Relaxed structures from a DFT study of these cases:
- interstitial F in RuAl (Pm-3m)
- off-center F on Ru's site in RuAl (Pm-3m)
- F on Al's site in RuAl (Pm-3m)
- F at a vacancy of Ru near Ru on Al's site in RuAl (Pm-3m)

They can include metastable forms and reference structures, such as a clean host or a free molecule. Learned potentials proposed many of the starting structures, and made any amorphous part.

A periodic cell (Al108FRu108), relaxed in r2SCAN:
217
Lattice="8.9509 8.9509 8.9509 -8.9509 8.9509 -8.9509 -8.9509 -8.9509 8.9509" pbc="T T T"
Ru -8.951 6.009 -5.958
Ru -6.031 8.941 -5.953
Ru -8.951 8.834 -5.49
Al -4.483 7.461 -4.475
Al -4.484 10.439 -4.478
Al -10.571 7.325 -4.407
Al -7.331 7.325 -4.407
Ru -8.951 2.981 -2.977
Ru -8.951 5.945 -2.964
Ru -5.964 8.954 -2.966
Ru -2.989 8.953 -2.983
Ru -2.985 11.93 -2.986
Ru -5.943 11.956 -2.955
Ru -11.967 5.93 -2.948
Ru -5.935 5.93 -2.948
Al -1.62 16.276 -1.561
Al -13.434 1.488 -1.489
Al -10.448 1.488 -1.487
Al -7.454 1.488 -1.487
Al -4.467 1.488 -1.489
Al -1.59 1.6 -1.52
Al -10.439 4.462 -1.477
Al -7.463 4.462 -1.477
Al -4.473 4.475 -1.481
Al -10.442 7.453 -1.497
Al -7.459 7.453 -1.497
Al -4.47 7.466 -1.484
Al -7.45 10.445 -1.485
Al -4.47 10.439 -1.481
Al -4.478 13.421 -1.48
Ru -8.951 0 0
Ru -11.936 2.979 0.006
Ru -8.951 2.972 0.009
Ru -5.965 2.979 0.006
Ru -3.011 3.027 -0.005
Ru -8.951 5.971 0.003
Ru -5.972 5.972 0.001
Ru -2.981 5.978 0.001
Ru -8.951 8.945 -0.02
Ru -5.973 8.949 0.002
Ru -2.976 8.952 0.005
Ru -2.979 11.929 0.003
Ru -3.015 14.88 0.007
Al -13.446 -1.476 1.492
Al -10.449 -1.481 1.492
Al -7.453 -1.481 1.492
Al -4.456 -1.476 1.492
F 0 0.676 1.492
Al -13.44 1.476 1.492
Al -10.452 1.479 1.492
Al -7.45 1.479 1.492
Al -4.462 1.476 1.492
Al -16.266 1.614 1.492
Al -1.636 1.614 1.492
Al -10.442 4.475 1.492
Al -7.46 4.475 1.492
Al -4.492 4.5 1.492
Al -1.487 4.488 1.492
Al 1.487 4.488 1.492
Al -10.438 7.461 1.492
Al -7.463 7.461 1.492
Al -4.476 7.463 1.492
Al -1.481 7.457 1.492
Al 1.481 7.457 1.492
Al -4.477 10.438 1.492
Al -1.482 10.446 1.492
Al 1.482 10.446 1.492
Al -4.496 13.402 1.492
Al -1.478 13.431 1.492
Al 1.478 13.431 1.492
Al -1.55 16.337 1.492
Ru -11.935 -2.977 2.978
Ru -8.951 -2.974 2.979
Ru -5.966 -2.977 2.978
Ru -11.951 -0.001 2.985
Ru -8.951 0 2.984
Ru -5.951 -0.001 2.985
Ru -2.92 -0.01 2.997
Ru -11.936 2.979 2.978
Ru -8.951 2.972 2.974
Ru -5.965 2.979 2.978
Ru -3.011 3.027 2.989
Ru 0 3.027 3.032
Ru -8.951 5.971 2.981
Ru -5.972 5.972 2.982
Ru -2.981 5.978 2.983
Ru 0 5.971 2.995
Ru 2.981 5.978 2.983
Ru -8.951 8.945 3.003
Ru -5.973 8.949 2.981
Ru 0 8.949 2.987
Ru -2.976 8.952 2.979
Ru 2.976 8.952 2.979
Ru -2.979 11.929 2.98
Ru 0 11.943 2.986
Ru 2.979 11.929 2.98
Ru -3.015 14.88 2.977
Al -10.442 -4.467 4.466
Al -7.46 -4.467 4.466
Al -10.448 -1.485 4.472
Al -7.453 -1.485 4.472
Al -4.468 -1.49 4.476
Al -10.448 1.488 4.471
Al -7.454 1.488 4.471
Al -4.467 1.488 4.473
Al -1.59 1.6 4.504
Al 1.59 1.6 4.504
Al -10.439 4.462 4.461
Al -7.463 4.462 4.461
Al -4.473 4.475 4.465
Al -1.499 4.492 4.501
Al 1.499 4.492 4.501
Al -10.442 7.453 4.481
Al -7.459 7.453 4.481
Al -4.47 7.466 4.468
Al -1.492 7.462 4.481
Al 1.492 7.462 4.481
Al -7.45 10.445 4.468
Al -4.47 10.439 4.464
Al -1.489 10.444 4.478
Al 1.489 10.444 4.478
Al -4.478 13.421 4.463
Al -1.492 13.421 4.478
Al 1.492 13.421 4.478
Ru 0 0.011 5.897
Ru -11.967 5.93 5.931
Ru -8.951 5.945 5.948
Ru -5.935 5.93 5.931
Ru -5.964 8.954 5.95
Ru -5.943 11.956 5.938
Ru -11.939 -2.977 5.961
Ru -8.951 -2.978 5.957
Ru -5.963 -2.977 5.961
Ru -8.951 0.002 5.963
Ru -5.962 0.002 5.968
Ru -2.986 0.003 5.985
Ru -8.951 2.981 5.961
Ru -5.966 2.979 5.965
Ru -3.008 3.005 5.996
Ru 0 2.978 5.992
Ru -2.988 5.974 5.974
Ru 0 5.973 5.978
Ru 2.988 5.974 5.974
Ru -2.989 8.953 5.967
Ru 0 8.953 5.972
Ru 2.989 8.953 5.967
Ru -2.985 11.93 5.969
Ru 2.985 11.93 5.969
Al -7.361 -7.351 7.431
Al -10.45 -4.459 7.433
Al -7.451 -4.459 7.433
Al -7.331 7.325 7.39
Al -4.478 -4.476 7.469
Al -10.443 -1.489 7.453
Al -7.459 -1.489 7.453
Al -4.48 -1.484 7.467
Al -10.44 1.493 7.457
Al -7.462 1.493 7.457
Al -4.481 1.488 7.47
Al -1.501 1.495 7.466
Al -10.443 4.47 7.457
Al -7.459 4.47 7.457
Al -4.473 4.47 7.471
Al -1.491 4.484 7.468
Al 1.491 4.484 7.468
Al -4.483 7.461 7.459
Al -1.498 7.466 7.463
Al 1.498 7.466 7.463
Al 4.483 7.461 7.459
Ru -8.951 8.834 8.473
Ru -8.951 -5.924 8.902
Ru -5.94 -5.924 8.946
Ru -8.951 -2.979 8.94
Ru -8.951 -0.001 8.947
Ru -8.951 2.992 8.949
Ru -8.951 6.009 8.942
Ru -6.031 8.941 8.937
Ru -3 8.95 8.949
Ru 3 8.95 8.949
Ru 6.031 8.941 8.937
Ru -5.969 -2.973 8.951
Ru -2.979 -2.979 8.952
Ru -5.975 0.001 8.956
Ru -2.978 -0.002 8.953
Ru -5.972 2.978 8.954
Ru -2.977 2.979 8.956
Ru 0 2.983 8.952
Ru 2.977 2.979 8.956
Ru -5.936 5.929 8.958
Ru -2.984 5.973 8.956
Ru 0 5.977 8.956
Ru 2.984 5.973 8.956
Al -4.458 -4.451 10.443
Al -4.475 -1.488 10.443
Al -4.474 1.487 10.443
Al -1.483 1.486 10.443
Al 1.483 1.486 10.443
Al -4.454 4.451 10.443
Al -1.488 4.478 10.443
Al 1.488 4.478 10.443
Al -7.401 7.386 10.443
Ru -5.94 -5.924 11.94
Ru -2.979 -2.979 11.933
Ru -2.978 -0.002 11.932
Ru -2.977 2.979 11.93
Ru 0 2.983 11.933
Ru 2.977 2.979 11.93
Ru -5.936 5.929 11.928
Al -4.478 -4.476 13.416
Al -4.48 -1.484 13.418
Al -4.481 1.488 13.415
Al -1.501 1.495 13.419
Al -4.473 4.47 13.414
Ru -2.986 0.003 14.901
Ru -3.008 3.005 14.889
Ru 0 2.978 14.893
Ru 0 0.011 14.988

A periodic cell (Al108FRu108), relaxed in r2SCAN:
217
Lattice="8.9509 8.9509 8.9509 -8.9509 8.9509 -8.9509 -8.9509 -8.9509 8.9509" pbc="T T T"
Ru -8.951 5.976 -5.958
Ru -8.951 8.842 -5.858
Ru -5.957 8.923 -5.94
Al -10.442 4.475 -4.476
Al -7.459 4.475 -4.476
Al -4.467 7.449 -4.466
Al -7.421 10.443 -4.451
Al -4.47 10.443 -4.469
Al -10.472 7.423 -4.439
Al -7.43 7.423 -4.439
Ru -8.951 2.982 -2.984
Ru -11.938 5.958 -2.974
Ru -8.951 5.952 -2.969
Ru -5.964 5.958 -2.974
Ru -8.951 8.941 -2.993
Ru -5.957 8.949 -2.969
Ru -2.98 8.953 -2.98
Ru -5.957 11.937 -2.969
Ru -2.98 11.933 -2.98
Al -10.443 1.492 -1.491
Al -7.459 1.492 -1.491
Al -10.443 4.47 -1.486
Al -7.459 4.47 -1.486
Al -4.484 4.485 -1.502
Al -7.459 7.459 -1.491
Al -4.475 7.462 -1.488
Al -1.492 7.46 -1.492
Al -4.469 10.443 -1.484
Al -1.489 10.443 -1.49
Al -4.475 13.423 -1.488
Al -1.492 13.425 -1.492
Ru -8.951 0.003 0.003
Ru -11.933 2.988 -0.005
Ru -8.951 2.981 0.003
Ru -5.969 2.988 -0.005
Ru -2.993 3.011 -0.028
Ru -8.951 5.968 0.001
Ru -5.971 5.971 0.002
Ru -2.994 5.982 -0.002
Ru 0 8.944 -0.001
Ru -5.971 8.954 0.001
Ru -2.98 8.952 0.003
Ru -2.98 11.933 0.003
Ru 0 11.941 -0.001
Ru -2.994 14.904 -0.002
Al -10.443 -1.491 1.492
Al -7.459 -1.491 1.492
Al -16.053 1.492 1.492
Al -13.383 1.492 1.492
Al -10.448 1.492 1.492
Al -7.454 1.492 1.492
Al -4.519 1.492 1.492
Al -1.849 1.492 1.492
F 0 1.492 1.492
Al -10.443 4.474 1.492
Al -7.459 4.474 1.492
Al -4.481 4.482 1.492
Al -1.53 4.5 1.492
Al -7.462 7.461 1.492
Al -4.482 7.467 1.492
Al -1.486 7.456 1.492
Al 1.486 7.456 1.492
Al -4.475 10.443 1.492
Al -1.484 10.443 1.492
Al 1.484 10.443 1.492
Al -1.486 13.43 1.492
Al 1.486 13.43 1.492
Ru -8.951 -2.984 2.982
Ru -11.933 -0.005 2.988
Ru -8.951 0.003 2.981
Ru -5.969 -0.005 2.988
Ru -2.993 -0.028 3.011
Ru -11.933 2.988 2.988
Ru -8.951 2.981 2.981
Ru -5.969 2.988 2.988
Ru -2.993 3.011 3.011
Ru 2.993 3.011 3.011
Ru -8.951 5.968 2.982
Ru -5.971 5.971 2.982
Ru -2.994 5.982 2.986
Ru 0 5.958 2.993
Ru 0 8.944 2.984
Ru -5.971 8.954 2.982
Ru -2.98 8.952 2.98
Ru 2.98 8.952 2.98
Ru -2.98 11.933 2.98
Ru 0 11.941 2.984
Ru 2.98 11.933 2.98
Ru -2.994 14.904 2.986
Ru 0 3.093 3.093
Al -10.442 -4.476 4.475
Al -7.459 -4.476 4.475
Al -10.443 -1.486 4.47
Al -7.459 -1.486 4.47
Al -4.484 -1.502 4.485
Al -10.443 1.492 4.474
Al -7.459 1.492 4.474
Al -4.481 1.492 4.482
Al -1.53 1.492 4.5
Al -10.443 4.47 4.47
Al -7.459 4.47 4.47
Al -4.484 4.485 4.485
Al -1.521 4.512 4.512
Al 1.521 4.512 4.512
Al 4.484 4.485 4.485
Al -7.459 7.459 4.475
Al -4.475 7.462 4.472
Al -1.492 7.46 4.475
Al 1.492 7.46 4.475
Al -4.469 10.443 4.468
Al -1.489 10.443 4.474
Al 1.489 10.443 4.474
Al 4.469 10.443 4.468
Al -4.475 13.423 4.472
Ru -8.951 -5.958 5.976
Ru -11.938 -2.974 5.958
Ru -8.951 -2.969 5.952
Ru -5.964 -2.974 5.958
Ru -8.951 0.001 5.968
Ru -5.971 0.002 5.971
Ru -2.994 -0.002 5.982
Ru -8.951 2.982 5.968
Ru -5.971 2.982 5.971
Ru -2.994 2.986 5.982
Ru 0 2.993 5.958
Ru -11.938 5.958 5.958
Ru -8.951 5.952 5.952
Ru -5.964 5.958 5.958
Ru -2.987 5.976 5.976
Ru 0 5.982 5.982
Ru 2.987 5.976 5.976
Ru -8.951 8.941 5.976
Ru -5.957 8.949 5.953
Ru -2.98 8.953 5.964
Ru 0 8.952 5.967
Ru 2.98 8.953 5.964
Ru -5.957 11.937 5.953
Ru -2.98 11.933 5.964
Ru 2.98 11.933 5.964
Al -4.467 -4.466 7.449
Al -10.472 -4.439 7.423
Al -7.43 -4.439 7.423
Al -10.472 7.423 7.423
Al -7.43 7.423 7.423
Al -4.467 7.449 7.449
Al 4.467 7.449 7.449
Al -7.421 10.443 7.435
Al 7.421 10.443 7.435
Al -7.459 -1.491 7.459
Al -4.475 -1.488 7.462
Al -1.492 -1.492 7.46
Al -7.462 1.492 7.461
Al -4.482 1.492 7.467
Al -1.486 1.492 7.456
Al 1.486 1.492 7.456
Al -7.459 4.475 7.459
Al -4.475 4.472 7.462
Al -1.492 4.475 7.46
Al 1.492 4.475 7.46
Al -1.492 7.465 7.465
Al 1.492 7.465 7.465
Al -4.47 10.443 7.453
Al 4.47 10.443 7.453
Ru -8.951 -5.858 8.842
Ru -8.951 8.842 8.842
Ru -5.957 -5.94 8.923
Ru -8.951 -2.993 8.941
Ru -5.957 -2.969 8.949
Ru 0 -0.001 8.944
Ru 0 2.984 8.944
Ru -8.951 5.976 8.941
Ru -5.957 5.953 8.949
Ru -5.957 8.923 8.923
Ru -2.982 8.946 8.946
Ru 2.982 8.946 8.946
Ru 5.957 8.923 8.923
Ru -2.98 -2.98 8.953
Ru -5.971 0.001 8.954
Ru -2.98 0.003 8.952
Ru -5.971 2.982 8.954
Ru -2.98 2.98 8.952
Ru 2.98 2.98 8.952
Ru -2.98 5.964 8.953
Ru 0 5.967 8.952
Ru 2.98 5.964 8.953
Al -7.421 -4.451 10.443
Al -4.47 -4.469 10.443
Al -4.469 -1.484 10.443
Al -1.489 -1.49 10.443
Al -4.475 1.492 10.443
Al -1.484 1.492 10.443
Al 1.484 1.492 10.443
Al -4.469 4.468 10.443
Al -1.489 4.474 10.443
Al 1.489 4.474 10.443
Al 4.469 4.468 10.443
Al -7.421 7.435 10.443
Al 7.421 7.435 10.443
Al -4.47 7.453 10.443
Al 4.47 7.453 10.443
Ru -5.957 -2.969 11.937
Ru -2.98 -2.98 11.933
Ru -2.98 0.003 11.933
Ru 0 -0.001 11.941
Ru -2.98 2.98 11.933
Ru 0 2.984 11.941
Ru 2.98 2.98 11.933
Ru -5.957 5.953 11.937
Ru -2.98 5.964 11.933
Ru 2.98 5.964 11.933
Al -4.475 -1.488 13.423
Al -1.492 -1.492 13.425
Al -1.486 1.492 13.43
Al 1.486 1.492 13.43
Al -4.475 4.472 13.423
Ru -2.994 -0.002 14.904
Ru -2.994 2.986 14.904

A periodic cell (Al108FRu107), relaxed in r2SCAN:
216
Lattice="8.9509 8.9509 8.9509 -8.9509 8.9509 -8.9509 -8.9509 -8.9509 8.9509" pbc="T T T"
Ru -8.955 5.973 -5.969
Al -10.437 4.476 -4.476
Al -7.467 4.472 -4.473
Al -4.477 4.474 -4.475
Al -7.449 7.447 -4.472
Al -4.477 7.464 -4.475
Al -4.474 10.438 -4.474
Ru -8.953 2.979 -2.979
Ru -3.006 3 -3.002
Ru -8.95 5.966 -2.979
Ru -5.967 5.965 -2.98
Ru -2.987 5.971 -2.986
Ru -5.965 8.952 -2.983
Ru -2.98 8.95 -2.98
Ru -2.982 11.936 -2.982
Al -10.45 1.484 -1.485
Al -7.457 1.488 -1.487
Al -10.443 4.476 -1.491
Al -7.46 4.474 -1.49
Al -4.479 4.476 -1.486
Al -1.511 4.483 -1.503
Al -7.463 7.466 -1.495
Al -4.478 7.462 -1.493
Al -1.486 7.452 -1.485
Al -4.473 10.444 -1.491
Al -1.488 10.446 -1.488
Al -1.493 13.432 -1.494
Ru -8.952 -0.002 0
Ru -5.958 0.001 0
Ru -2.962 0.007 0
Ru -11.936 2.988 0
Ru -8.953 2.983 0
Ru -5.969 2.983 0
Ru -2.981 2.977 0
Ru -0.003 3.055 0
Ru -0.003 5.942 0
Ru -8.95 5.967 0
Ru -5.972 5.971 0
Ru -2.993 5.973 0
Ru -0.002 8.949 0
Ru -5.966 8.953 0
Ru -2.982 8.95 0
Ru -2.981 11.935 0
Ru 0.001 11.944 0
Al -10.45 -1.486 1.485
Al -7.456 -1.488 1.488
Al -4.47 -1.493 1.494
Al -1.502 -1.502 1.507
Al -13.418 1.508 1.511
Al -10.45 1.484 1.485
Al -7.457 1.488 1.487
Al -4.475 1.495 1.499
Al -1.551 1.532 1.542
Al -10.443 4.476 1.491
Al -7.46 4.474 1.49
Al -4.479 4.476 1.486
Al -1.511 4.483 1.503
Al 1.508 4.484 1.511
Al -7.463 7.466 1.495
Al -4.478 7.462 1.493
Al -1.486 7.452 1.485
Al 1.484 7.452 1.485
Al -4.473 10.444 1.491
Al -1.488 10.446 1.488
Al 1.488 10.445 1.487
Al -1.493 13.432 1.494
Al 1.495 13.427 1.499
Al 1.532 16.351 1.542
Al 1.535 1.535 1.553
Ru -11.931 -2.987 2.986
Ru -8.951 -2.98 2.98
Ru -5.966 -2.982 2.982
Ru -2.99 -2.99 2.989
Ru -14.933 -0.003 2.964
Ru -11.935 -0.001 2.989
Ru -8.953 0.001 2.983
Ru -5.969 0 2.983
Ru -2.978 -0.004 2.982
Ru -0.005 -0.005 3.002
Ru -11.929 2.986 2.989
Ru -8.953 2.979 2.979
Ru -5.971 2.982 2.984
Ru -3.006 3 3.002
Ru -0.003 2.969 2.964
Ru 3.002 3.002 3.004
Ru -8.95 5.966 2.979
Ru -5.967 5.965 2.98
Ru -2.987 5.971 2.986
Ru -0.001 5.967 2.989
Ru 2.986 5.973 2.989
Ru 0.001 8.949 2.983
Ru 2.979 8.949 2.979
Ru -5.965 8.952 2.983
Ru -2.98 8.95 2.98
Ru -2.982 11.936 2.982
Ru 0 11.933 2.983
Ru 2.982 11.931 2.984
Ru 3 14.896 3.002
Al -7.464 -4.474 4.474
Al -4.47 -4.47 4.47
Al -10.443 -1.492 4.475
Al -7.46 -1.491 4.473
Al -4.475 -1.486 4.475
Al -1.5 -1.5 4.48
Al -10.442 1.491 4.478
Al -7.461 1.49 4.475
Al -4.478 1.484 4.478
Al -1.504 1.502 4.479
Al 1.502 1.502 4.479
Al -10.437 4.476 4.476
Al -7.467 4.472 4.473
Al -4.477 4.474 4.475
Al -1.487 4.474 4.476
Al 1.487 4.476 4.477
Al 4.481 4.481 4.48
Al -7.449 7.447 4.472
Al -4.477 7.464 4.475
Al -1.492 7.459 4.475
Al 1.491 7.46 4.478
Al 4.476 7.465 4.476
Al -4.474 10.438 4.474
Al -1.491 10.441 4.473
Al 1.49 10.441 4.475
Al 4.472 10.435 4.473
Ru -5.948 -5.948 5.947
Ru -5.951 5.945 5.949
Ru -8.954 -5.982 5.987
Ru -8.952 -2.984 5.962
Ru -5.965 -2.978 5.962
Ru -2.982 -2.982 5.967
Ru -8.95 -0.002 5.968
Ru -5.972 -0.002 5.972
Ru -2.985 0.001 5.972
Ru 0.001 0.001 5.958
Ru -8.951 2.982 5.968
Ru -5.969 2.98 5.967
Ru -2.986 2.983 5.97
Ru 0.001 2.986 5.968
Ru 2.987 2.987 5.971
Ru -8.955 5.973 5.969
Ru -2.98 5.964 5.965
Ru 0 5.97 5.971
Ru 2.985 5.969 5.969
Ru 5.961 5.961 5.962
Ru -5.982 8.948 5.987
Ru -2.984 8.95 5.962
Ru -0.002 8.951 5.968
Ru 2.982 8.951 5.968
Ru -2.978 11.937 5.962
Ru 2.98 11.933 5.967
Al -7.443 -4.467 7.44
Al -7.418 7.4 7.409
Al -4.467 7.44 7.448
Al -4.467 10.459 7.44
Al 7.4 10.483 7.409
Al -4.468 -4.468 7.456
Al -7.467 -1.499 7.466
Al -4.474 -1.492 7.46
Al -1.487 -1.487 7.457
Al -7.463 1.494 7.464
Al -4.477 1.491 7.46
Al -1.485 1.488 7.455
Al 1.488 1.488 7.455
Al -7.456 4.476 7.452
Al -4.475 4.472 7.465
Al -1.489 4.472 7.458
Al 1.493 4.477 7.46
Al 4.478 4.478 7.467
Al -1.499 7.465 7.465
Al 1.495 7.463 7.463
Al 4.481 7.458 7.457
Al 4.476 10.446 7.452
F -8.274 -8.274 8.951
Ru -5.968 -5.968 8.951
Ru -5.963 -2.985 8.951
Ru -2.98 -2.98 8.951
Ru -5.968 -0.002 8.951
Ru -2.984 0.001 8.951
Ru 0 0 8.951
Ru -5.968 2.982 8.951
Ru -2.98 2.979 8.951
Ru 0.002 2.985 8.951
Ru 2.982 2.982 8.951
Ru -8.944 5.989 8.951
Ru -5.974 5.97 8.951
Ru -2.978 5.958 8.951
Ru -0.001 5.968 8.951
Ru 2.984 5.97 8.951
Ru 5.978 5.978 8.951
Ru -5.896 8.948 8.951
Ru -3.009 8.948 8.951
Al -4.468 -4.468 10.446
Al -4.474 -1.492 10.442
Al -1.487 -1.487 10.445
Al -4.477 1.491 10.441
Al -1.485 1.488 10.446
Al 1.488 1.488 10.447
Al -4.475 4.472 10.437
Al -1.489 4.472 10.444
Al 1.493 4.477 10.442
Al 4.478 4.478 10.435
Al -4.467 7.44 10.454
Ru -2.982 -2.982 11.935
Ru -2.985 0.001 11.93
Ru 0.001 0.001 11.943
Ru -2.986 2.983 11.931
Ru 0.001 2.986 11.934
Ru 2.987 2.987 11.931
Al -1.5 -1.5 13.422
Al -1.504 1.502 13.423
Al 1.502 1.502 13.423
Al -1.487 4.474 13.426
Ru -2.978 -0.004 14.919
Ru -0.005 -0.005 14.9
Al 1.535 1.535 16.349
Al -1.502 -1.502 16.395

A periodic cell (Al107FRu108), relaxed in r2SCAN:
216
Lattice="8.9509 8.9509 8.9509 -8.9509 8.9509 -8.9509 -8.9509 -8.9509 8.9509" pbc="T T T"
Ru -8.927 8.965 -8.927
Ru -8.955 5.97 -5.963
Ru -5.963 5.97 -5.963
Ru -8.927 8.965 -5.991
Ru -5.991 8.965 -5.991
Ru -5.999 11.871 -5.999
Al -10.444 4.473 -4.474
Al -7.459 4.477 -4.474
Al -4.474 4.473 -4.474
Al -10.432 7.468 -4.486
Al -7.459 7.453 -4.469
Al -4.486 7.468 -4.486
Al -4.476 10.433 -4.476
Al -7.459 10.409 -4.414
Ru -14.911 2.988 -2.966
Ru -11.935 2.983 -2.983
Ru -8.951 2.984 -2.982
Ru -5.968 2.984 -2.982
Ru -2.983 2.983 -2.983
Ru -11.934 5.966 -2.984
Ru -8.954 5.966 -2.982
Ru -5.964 5.966 -2.982
Ru -2.984 5.966 -2.984
Ru -8.96 8.938 -2.976
Ru -5.958 8.938 -2.976
Ru -2.985 8.95 -2.985
Ru -5.96 11.939 -3.001
Ru -2.984 11.934 -2.984
Ru -2.983 14.917 -2.983
Al -10.444 1.495 -1.49
Al -7.459 1.493 -1.486
Al -4.474 1.495 -1.49
Al -10.445 4.474 -1.489
Al -7.459 4.473 -1.488
Al -4.473 4.474 -1.489
Al -1.483 4.47 -1.483
Al -7.459 7.453 -1.488
Al -4.47 7.453 -1.486
Al -1.497 7.465 -1.497
Al -4.477 10.446 -1.493
Al -1.49 10.444 -1.49
Al -1.493 13.424 -1.493
Al -1.481 16.418 -1.481
Ru -14.942 0.014 0.024
Ru -8.955 0 0.002
Ru -5.964 0 0.002
Ru -14.949 2.92 0.031
Ru 0.031 2.92 0.031
Ru -11.952 2.988 -0.007
Ru -8.958 2.983 0.001
Ru -5.96 2.983 0.001
Ru -2.966 2.988 -0.007
Ru -8.952 5.964 0.003
Ru -5.966 5.964 0.003
Ru -2.98 5.966 0.003
Ru -0.012 5.978 -0.012
Ru -5.969 8.951 -0.004
Ru -2.986 8.955 0.001
Ru -0.001 8.952 -0.001
Ru -2.985 11.935 0
Ru 0.001 11.94 0.001
Ru -0.004 14.921 -0.004
Al -7.459 -1.49 1.492
Al -13.365 1.459 1.492
Al -10.45 1.496 1.492
Al -7.459 1.494 1.492
Al -4.468 1.496 1.492
Al -1.553 1.459 1.492
F 1.492 2.083 1.492
Al -10.449 4.469 1.492
Al -7.459 4.468 1.492
Al -4.469 4.469 1.492
Al -1.482 4.476 1.492
Al 1.492 4.628 1.492
Al -7.459 7.46 1.492
Al -4.477 7.462 1.492
Al -1.494 7.465 1.492
Al 1.492 7.467 1.492
Al -4.481 10.444 1.492
Al -1.489 10.445 1.492
Al 1.492 10.444 1.492
Al -1.493 13.428 1.492
Al 1.492 13.433 1.492
Al 1.492 16.387 1.492
Ru -11.933 -2.985 2.987
Ru -2.985 -2.985 2.987
Ru -11.927 -0.013 2.993
Ru -8.955 0 2.982
Ru -5.964 0 2.982
Ru -2.991 -0.013 2.993
Ru 0.031 2.92 2.952
Ru -11.952 2.988 2.991
Ru -8.958 2.983 2.983
Ru -5.96 2.983 2.983
Ru -2.966 2.988 2.991
Ru -8.952 5.964 2.98
Ru -5.966 5.964 2.98
Ru -2.98 5.966 2.981
Ru -0.012 5.978 2.996
Ru 2.996 5.978 2.996
Ru -5.969 8.951 2.987
Ru -2.986 8.955 2.983
Ru -0.001 8.952 2.985
Ru 2.985 8.952 2.985
Ru -2.985 11.935 2.983
Ru 0.001 11.94 2.983
Ru 2.983 11.94 2.983
Al -10.44 -4.477 4.478
Al -7.459 -4.482 4.482
Al -4.478 -4.477 4.478
Al -10.437 -1.498 4.481
Al -7.459 -1.489 4.474
Al -4.482 -1.498 4.481
Al -10.444 1.495 4.474
Al -7.459 1.493 4.47
Al -4.474 1.495 4.474
Al -1.491 1.483 4.475
Al -10.445 4.474 4.473
Al -7.459 4.473 4.472
Al -4.473 4.474 4.473
Al -1.483 4.47 4.467
Al 1.492 4.476 4.466
Al 4.467 4.47 4.467
Al -7.459 7.453 4.472
Al -4.47 7.453 4.469
Al -1.497 7.465 4.481
Al 1.492 7.465 4.478
Al 4.481 7.465 4.481
Al -4.477 10.446 4.477
Al -1.49 10.444 4.474
Al 1.492 10.445 4.473
Al 4.474 10.444 4.474
Ru -0.007 2.988 5.95
Ru -8.958 -5.963 5.985
Ru -8.948 -2.985 5.971
Ru -5.97 -2.985 5.971
Ru -8.95 0.004 5.965
Ru -5.968 0.004 5.965
Ru -2.983 -0.001 5.966
Ru -8.951 2.984 5.966
Ru -5.968 2.984 5.966
Ru -2.983 2.983 5.967
Ru -8.954 5.966 5.966
Ru -5.964 5.966 5.966
Ru -2.984 5.966 5.968
Ru 0.003 5.966 5.964
Ru 2.981 5.966 5.964
Ru -8.96 8.938 5.96
Ru -5.958 8.938 5.96
Ru -2.985 8.95 5.968
Ru 0.001 8.955 5.969
Ru 2.983 8.955 5.969
Ru 5.968 8.95 5.968
Al -7.459 10.409 7.398
Al -7.459 -4.475 7.469
Al -4.484 -4.481 7.467
Al -7.459 -1.485 7.456
Al -4.47 -1.486 7.454
Al -1.497 -1.498 7.465
Al -7.459 1.494 7.462
Al -4.477 1.493 7.461
Al -1.49 1.495 7.457
Al 1.492 1.496 7.451
Al -7.459 4.477 7.458
Al -4.474 4.473 7.458
Al -1.489 4.474 7.456
Al 1.492 4.469 7.453
Al 4.473 4.474 7.456
Al -7.459 7.453 7.452
Al -4.486 7.468 7.47
Al -1.486 7.453 7.454
Al 1.492 7.462 7.461
Al 4.469 7.453 7.454
Al -4.476 10.433 7.46
Al 7.46 10.433 7.46
Ru -5.955 -2.973 8.939
Ru -5.966 0.001 8.95
Ru 0.002 0 8.947
Ru 0.001 2.983 8.944
Ru 2.983 2.983 8.944
Ru -5.963 5.97 8.947
Ru -2.982 5.966 8.948
Ru 0.003 5.964 8.95
Ru 2.98 5.964 8.95
Ru 5.966 5.966 8.948
Ru -2.976 8.938 8.942
Ru 5.96 8.938 8.942
Ru -2.987 -2.985 8.954
Ru -2.982 0.004 8.951
Ru -5.968 2.989 8.951
Ru -2.982 2.984 8.951
Al -4.485 -4.475 10.443
Al -4.473 -1.485 10.443
Al -1.49 -1.489 10.443
Al -4.478 1.494 10.443
Al -1.486 1.493 10.443
Al 1.492 1.494 10.443
Al -4.474 4.477 10.443
Al -1.488 4.473 10.443
Al 1.492 4.468 10.443
Al 4.472 4.473 10.443
Al -4.469 7.453 10.443
Al -1.488 7.453 10.443
Al 4.472 7.453 10.443
Al 7.452 7.453 10.443
Ru -2.987 -2.985 11.932
Ru -2.982 0.004 11.934
Ru 0.002 0 11.938
Ru -2.982 2.984 11.934
Ru 0.001 2.983 11.941
Ru 2.983 2.983 11.941
Ru 0.003 5.964 11.936
Ru 2.98 5.964 11.936
Al -1.497 -1.498 13.42
Al -1.49 1.495 13.428
Al 1.492 1.496 13.434
